Within Stillinger-Weber (force field), ZnCd2Hg3Te6 (space group P1, No. 1) is found to have a bulk elastic modulus of 44 GPa.

Within DFT (LDA), Ge4S2TeSe (space group Pm, No. 6) (remark: doubtful: the cell and its end members may not have kept one structure) is found to have an enthalpy of mixing ΔH_mix from the P21/m end members Ge2SSe and Ge2STe of 13.83 meV atom⁻¹.

The (101) surface of BaIr2P2 (space group I4/mmm) (11.3 Å film) was studied in DFT-PBE, where its calculated energy gap equals 0.00 eV.

Within DFT-r2SCAN, SrPb2Al3Ge3H3 (space group R3) is found to have a conduction-band effective mass of 0.20 m_0.

The (001) surface of cubic KBH4 (space group F-43m) (10.0 Å film) was studied in DFT-HSE06, where its valence band maximum below the vacuum level equals 7.58 eV.

Within DFT-PBE, the (110) surface of fct FePt (film thickness 3.8 Å) is found to have an E_vac − EF of 5.00 eV.

The (110) surface of CoPt2Cu (space group Pmmm) (4.3 Å film) was studied in revPBE, where its net magnetization equals 0.71 μ_B/atom.

A 2D form of ε-InSe (thickness 1 layer) was studied in PET-MAD-S 1.6+D3(BJ) (machine-learned potential), where its cleavage energy Ecl equals 0.29 J m⁻².

Within DFT-PBE, a (110) film of ScRu (about 9 Å thick, with Al for the outermost Sc) is found to have a mean NN distance of 2.639 Å, a distance between the outermost atomic planes of 6.603 Å and a nearest-neighbour separation between a substitutional atom and the host film of 2.602 Å.

The (11-20) surface of w-BN (space group P63mc, No. 186) (film thickness 8.9 Å) was studied in MACE-MPA-0 (machine-learned potential), where its surface energy equals 2.85 J m⁻².

The (100) surface of Sc5AlN6 (space group C2/m, No. 12) (film thickness 13.2 Å) was studied in HSE06+D3(BJ), where its calculated energy gap equals 1.12 eV.

Within DFT-PBEsol, the (110) surface of GaB2As3 (space group Cmc21) (16.1 Å film) is found to have a valence band maximum below the vacuum level of 4.73 eV.